1. bct Sn (I4/mmm), (110)-oriented surface, t_film = 5.0 Å: GGA-PBEsol DOS within ~0.2 eV of EF 0.436 states/eV per atom
2. As₂Cs₂Si (Ibam): PBE+D3(BJ) (remark: doubtful: it includes the strain energy of another functional's geometry) formation enthalpy -0.4 eV/atom
3. CrCuS₂ (R3m), neutral Hᵢ, 28-site supercell, all Δμ = 0 relative to the elemental phases: GGA-PBEsol ΔEf 0.7 eV
4. stishovite (O₂Si), (100)-oriented surface, t_film = 10.5 Å: WC EA 3.8 eV; vs measured: O2Si (amorphous): electron affinity 0.9 eV (300 K, approximate)
5. AsGaInSb (R3m), (112̄0)-oriented surface, t_film = 8.8 Å: GGA-PBE surface energy per unit area 0.4 J m⁻²
6. Te₂Zr (P3̄m1), isolated sheet, 1 layer thick: PBE+D3(BJ) cleavage energy Ecl 0.6 J m⁻²
7. HfO₆SnSr₂ (I4/m), (100)-oriented surface, t_film = 5.6 Å: DFT-LDA surface energy per unit area 1.3 J m⁻²
8. CoNiPt₂ (Pmmm): PET-OMat-S (machine-learned potential) formation enthalpy -0.1 eV/atom